Computed values

* La2OSe2 in Cmc21, (110) surface, 16.1 Å film: PBEsol+D3(BJ) EA 3.33 eV
* rhombohedral MgCd$_3$STe$_3$ in No. 160: HSE computed E$_g$ 1.34 eV
* hexagonal MgRuAs(10$\bar{1}$0) slab in No. 189, t$_{film}$ = 17.3 Å: HSE computed E$_g$ 0.00 eV
* monoclinic Cu$_2$In$_2$SeS$_3$ in No. 5: HSE cell volume per atom 22.3 Å3/atom
* rhombohedral KHS (potassium hydrogen sulfide) in No. 160: HISS computed lowest direct band-gap energy E$_{dir}$ 4.887 eV
* trigonal Sc$_3$N$_2$ in No. 164: r²SCAN density of states N(E) averaged over approximately E$_F$ ± 0.4 eV 0.357 states/eV per atom
* trigonal BaMg$_2$FeH$_8$(10$\bar{1}$0) slab in No. 164, t$_{film}$ = 7.8 Å: HISS ionization potential (IP) 5.81 eV
* rhombohedral Sr$_3$Rh$_2$Cu in No. 167: r2SCAN+SOC density of states N(E) averaged over approximately E$_F$ ± 0.4 eV 0.578 states/eV per atom